Simulation summary

LiAlS2 (I-42d) by DFT (PBEsol) (remark: without LO-TO splitting) → top optical phonon 437 cm-1
C4H3N3 (Pc), at 1.5 GPa by PET-OMat-S+D3(BJ) (machine-learned potential) (remark: without LO-TO splitting) → top optical phonon 3202 cm-1
tetragonal Hf4Pt4TlInSb2 (No. 82) by PET-OMat-S (machine-learned potential) (remark: without LO-TO splitting) → top optical phonon 185 cm-1
rock-salt LuBi, uniaxial strain ε = -1.5% along [001] by rev-vdW-DF2 (remark: doubtful: the pseudopotential, basis or grid may have caused an error; without LO-TO splitting) → top optical phonon 132 cm-1
hexagonal Fe4SnC2Se (No. 187) by SevenNet-0 (machine-learned potential) (remark: without LO-TO splitting) → top optical phonon 477 cm-1
rhombohedral W4Mo3 (No. 166) by SevenNet-0 (machine-learned potential) (remark: without LO-TO splitting) → top optical phonon 176 cm-1
tetragonal Zr2TaSb (No. 123) by PET-OMat-S (machine-learned potential) (remark: without LO-TO splitting) → top optical phonon 194 cm-1
Ni2AuAgSb4 (P2/m) by DFT (PBEsol) (remark: without LO-TO splitting) → top optical phonon 212 cm-1
triclinic La4Ta2O11 (No. 2) by SevenNet-l3i5 (machine-learned potential) (remark: without LO-TO splitting) → top optical phonon 803 cm-1
monoclinic YTaO4 (No. 4) by DFT (PBEsol) (remark: without LO-TO splitting) → top optical phonon 786 cm-1; vs observed: YTaO4 (M fergusonite (monoclinic)): highest zone-centre phonon 825 cm⁻¹ (Raman-active modes only, Raman spectroscopy)
Cd3SnS2Se2 (Pmm2) by MACE-MPA-0 (machine-learned potential) (remark: without LO-TO splitting) → top optical phonon 194 cm-1
orthorhombic TiV2NbO8 (No. 21) by SevenNet-l3i5 (machine-learned potential) (remark: without LO-TO splitting) → top optical phonon 759 cm-1
monoclinic C7H3IN4 (No. 4), under 3 GPa pressure by rVV10 (remark: without LO-TO splitting) → top optical phonon 3159 cm-1
orthorhombic H5PCl2 (No. 44) by vdW-DF2 (remark: without LO-TO splitting) → top optical phonon 2368 cm-1
cubic CrFe4Rh (No. 216) by DFT (PBEsol) (remark: doubtful; without LO-TO splitting) → top optical phonon 387 cm-1
tetragonal Ru7Pt (No. 123) by SevenNet-0 (machine-learned potential) (remark: without LO-TO splitting) → top optical phonon 159 cm-1